| Crystal | Symmetry | Theory | ΔE<sub>f</sub> [eV/atom] | observed |
|---|---|---|---|---|
| pyrochlore Y2Hf2O7 | Fd-3m | DFT (PBEsol) | -3.59 | - |
| BSBr | Pca21 | HSE06+D3 | -0.53 | - |
| PbMnTeO<sub>6</sub> | P312, No. 149 | r²SCAN+U | -1.53 | - |
| ThPt<sub>3</sub> | R-3m, No. 166 | DFT (r2SCAN) | -1.04 | - |
| Ni12GeSb3 | P4/mmm | DFT (r2SCAN) | -0.11 | - |
| Cu16PtSi7O24 | Pm | B3LYP | -1.54 | - |
| Bi2Ti2O7 | Fd-3m | r²SCAN+U | -2.41 | - |
| Ta(SeO<sub>3</sub>)F<sub>3</sub> | R-3, No. 148 | r²SCAN+rVV10 | -2.40 | - |
| NiAl<sub>3</sub>V<sub>4</sub>O<sub>16</sub> | P-1, No. 2 | r²SCANh | -2.61 | - |
| Sc<sub>4</sub>TiGe<sub>3</sub> | P-31m, No. 162 | DFT (r2SCAN) | -0.88 | - |
| La<sub>3</sub>CuO<sub>6</sub> | P2/m, No. 10 | r²SCAN+U | -3.03 | - |
| Pd<sub>4</sub>Cu<sub>5</sub>Au<sub>11</sub> | C2/m, No. 12 | DFT (r2SCAN) | -0.07 | - |
| Mn<sub>3</sub>Al<sub>4</sub>Si<sub>3</sub> | P4/nmm, No. 129 | DFT (r2SCAN) | -0.24 | - |
| Rb<sub>2</sub>Co<sub>3</sub>Ni<sub>6</sub>In<sub>6</sub>Sn<sub>5</sub> | R3m, No. 160 | r²SCAN+rVV10 | -0.16 | - |
| Pd<sub>2</sub>RhTe<sub>3</sub> | Pnma, No. 62 | DFT (r2SCAN) | -0.35 | - |
| Mg<sub>2</sub>Ta<sub>2</sub>Ru<sub>3</sub> | I4/mmm, No. 139 | DFT (r2SCAN) | -0.42 | - |
| CaHfN2 | P63/mmc | DFT (r2SCAN) | -1.81 | - |
| CeBC | Cmcm, No. 63 | DFT (r2SCAN) | -0.47 | - |
| Ta<sub>2</sub>O<sub>5</sub> | Pm-3m, No. 221 | hybrid DFT (HSE06) | -2.73 | Ta2O5 (phase not stated): formation enthalpy = -2062 kJ/mol, or -3.0528 eV/atom |
| Cu<sub>18</sub>Au<sub>6</sub>InTe | Amm2, No. 38 | DFT (r2SCAN) | -0.03 | - |
| Y<sub>4</sub>ON<sub>3</sub> | Pm-3m, No. 221 | DFT (r2SCAN) | -2.30 | - |
| Ta<sub>4</sub>BeSi<sub>3</sub>As<sub>4</sub> | P-42m, No. 111 | DFT (r2SCAN) | -0.49 | - |
| Bi<sub>2</sub>Ge<sub>3</sub>Se<sub>6</sub> | P2<sub>1</sub>/m, No. 11 | r²SCAN+D4 | -0.28 | - |
| SrLa<sub>11</sub>Mo<sub>11</sub>TcN<sub>36</sub> | P1, No. 1 | HSEsol | -0.93 | - |